DFT results

Calculations on an O atom (bonded to 2 In and 1 Ga; 3.06 Å from the defect) at interstitial H (charge +1; as a hydroxyl; nearest metals In at 2.4 Å, In at 2.6 Å, Ga at 2.9 Å, In at 3.0 Å and Ga at 3.1 Å) in a-InGaZnO$_{4}$ with r2SCAN (remark: such values missed their lab check; a learned potential made the glass) yield a quadrupole coupling C_Q of ¹⁷O of -3.94 MHz and a field-gradient asymmetry η of 0.85.